* wurtzite gallium mononitride (P6$_{3}$mc, no. 186), (Ge$_{\mathrm{Ga}}$ + V$_{\mathrm{Ga}}$) complex, charge +1, spin 3/2, about C1 symmetry, nucleus: Ga with 4 N at 1.93 to 1.94 Å, 3.89 Å from the atom with the most spin, mean of 3 alike: DFT-HSE06 (remark: the ground state is unsure; the isotropic part lacks core polarization) smallest-magnitude principal value of the ⁶⁹Ga hyperfine tensor -33.6 MHz, ⁶⁹Ga principal hyperfine coupling constant (second largest in magnitude) -34.0 MHz, principal value of A(⁶⁹Ga) with the greatest magnitude -34.8 MHz